First-principles data

AlGa2B3N3As3 in No. 189 / optB88-vdW (remark: doubtful: the cell and its end members may not have kept one structure) / mixing energy relative to GaBNAs and AlBNAs in the P-6m2 structure -4.108 meV atom⁻¹